r²SCAN+rVV10 run on Pca2_1 Hf0.5Zr0.5O2(111) ferroelectric capacitor with Pt(111) electrodes under short-circuit boundary conditions, 6 cation planes thick, ordered alloy, fcc Pt strained to fit the film, abrupt single-domain model, polarization counted from cubic fluorite, with 1/2 O removed for each outermost cation at its top interface, polarized away from the top interface, at the interface that the polarization points away from (remark: not checked against measurements) finished: areal density of O(film)–Pt(electrode) contacts = 2.2 per nm², smallest interatomic separation between film-side O and electrode-side Pt = 2.18 Å, average contact length d_avg from oxygen in the film to platinum in the electrode = 2.18 Å, areal density of Hf(film)–Pt(electrode) contacts = 15.5 per nm², smallest interatomic separation between film-side Hf and electrode-side Pt = 2.77 Å, average contact length d_avg from hafnium in the film to platinum in the electrode = 3.11 Å
r²SCAN+rVV10 run on T-phase (P4mm) BaTiO3 (001) layer between two grounded Pt (001) contacts, 17 cation planes thick, ending in BaO, fcc Pt strained to fit the film, abrupt single-domain model, with Ca in place of all the outermost cations at its top interface, polarized away from the top interface, at the interface that the polarization points away from (remark: not checked against measurements) finished: areal density of O(film)–Pt(electrode) contacts = 6.4 per nm², smallest interatomic separation between film-side O and electrode-side Pt = 2.01 Å, average contact length d_avg from oxygen in the film to platinum in the electrode = 2.01 Å, areal density of Ca(film)–Pt(electrode) contacts = 31.8 per nm², smallest interatomic separation between film-side Ca and electrode-side Pt = 2.81 Å, average contact length d_avg from calcium in the film to platinum in the electrode = 3.56 Å